r2SCAN meta-GGA run on ScPt2Al2 [P21/m] finished: volume = 17.3 Å³ per atom
r2SCAN meta-GGA run on YV6Sn4 [R-3m] finished: largest spin moment within a sphere = 1.33 μB, mean spin splitting in the top 1 eV of filled states = 0.144 eV, mean spin splitting in the bottom 1 eV of empty states = 0.13 eV, largest spin polarisation of a current = 48 %, best other order less best altermagnet = 0.1 meV per magnetic atom
r2SCAN meta-GGA run on NbV2Ga [P4/mmm] finished: nearest neighbours (V–Ga) = 2.71 Å, nearest neighbours (Nb–V) = 2.72 Å
r2SCAN+rVV10 run on CuAsTe3 [Cmc21] finished: elastic constant (C44) = 19.0 GPa, elastic constant (C55) = 3.5 GPa, elastic constant (C66) = 21.0 GPa
r2SCAN meta-GGA run on Ba2AgGe3 [Fmmm] finished: absorption of a small sphere in water (400 to 700 nm) = 13 μm²/μm³, absorption of a small sphere in water (700 to 1350 nm) = 5.4 μm²/μm³
r2SCAN meta-GGA run on ZrNi2 [Cmcm] finished: permittivity at 633 nm (ε1) = -4.0, permittivity at 633 nm (ε2) = 24
r2SCAN meta-GGA run on IrPdPt [P3m1, #156] finished: mean Bader charge (Ir) = 0.03 e, mean Bader charge (Pd) = 0.06 e, mean Bader charge (Pt) = -0.10 e
r2SCAN+rVV10 run on NpO₂Br₂ [I4/mmm, #139] finished: field gradient Vzz (O) = 4.80 ×10²¹ V/m², field gradient's asymmetry (O) = 0.35, quadrupole coupling size (O) = 2.97 MHz, highest NQR line (O) = 0.871 MHz, field gradient Vzz (Br) = 19.1 ×10²¹ V/m², field gradient's asymmetry (Br) = 0.00
r2SCAN meta-GGA run on B2 YMg [Pm3̄m, #221] finished: nearest neighbours (Y–Mg) = 3.30 Å
r2SCAN meta-GGA run on Pt₁₂In₃Al [P4/mmm, #123] finished: reflectance (450 nm) = 61 %, reflectance (550 nm) = 69 %, reflectance (633 nm) = 62 %, reflectance (650 nm) = 62 %
r2SCAN+rVV10 run on La₃SnO [Imm2, #44] finished: energy of formation = -1.64 eV per atom
r2SCAN meta-GGA run on Zr₄TaFe₅ [P4/mmm, #123] finished: bulk modulus = 148 GPa
r2SCAN meta-GGA run on K₃PO₄·7H₂O [P2₁, #4] finished: distance to the next valence band = 0.00 eV
r2SCAN meta-GGA run on Y₃Zn₂Al [P3̄m1, #164] finished: calculated band gap = 0.00 eV
r2SCAN meta-GGA run on Sr₂Ti₇O₁₆ [R3̄, #148] finished: shear modulus = 92.0 GPa, Young's modulus = 240 GPa, Poisson ratio = 0.31, density = 4.74 g/cm³, hydrostatic bulk modulus = 207 GPa, universal anisotropy index = 0.73
r2SCAN+rVV10 run on BaPdSb₂ [Cmcm, #63] finished: states at the Fermi level = 0.29 per eV per atom
HSE06 hybrid DFT run on beta-U₃O₈ finished: calculated least direct gap = 2.97 eV
r2SCAN meta-GGA run on Y₂AgZn₇ [P4̄m2, #115] finished: resistivity times mean free path along worst axis = 13.2 ×10⁻¹⁶ Ω m²
r2SCAN meta-GGA run on K₄PbO₄ [P1̄, #2] finished: mean Bader basin volume (K) = 20.9 Å³, mean Bader basin volume (Pb) = 20.4 Å³, mean Bader basin volume (O) = 20.0 Å³
r2SCAN meta-GGA run on InGa₆Sn [Amm2, #38], 119Sn Mössbauer resonance finished: isomer shift against CaSnO3 or SnO2 (Sn) = 2.38 mm/s, quadrupole splitting (Sn) = 0.80 mm/s, field gradient Vzz (Sn) = -9.56 ×10²¹ V/m², field gradient's asymmetry (Sn) = 0.15
r2SCAN meta-GGA run on NaLi₃Nb₄O₁₂ [Im3̄, #204] finished: volume = 10.8 Å³ per atom
r2SCAN meta-GGA run on Y₂RuGa₃ [R3̄m, #166] finished: mean Bader charge (Y) = 1.52 e, mean Bader charge (Ru) = -1.15 e, mean Bader charge (Ga) = -0.63 e
r2SCAN shifted to the HSE06 gap run on NaGd(SeO₄)₂ [P1̄, #2] finished: refractive index at long wavelengths = 1.75, electronic permittivity = 3.07, refractive index at 589 nm = 1.77, birefringence at long wavelengths = 0.056, birefringence at 589 nm = 0.059, Abbe number = 52
r2SCAN meta-GGA run on Cr₅Co₆Ru [Cmmm, #65] finished: net moment = 1.64 μB per atom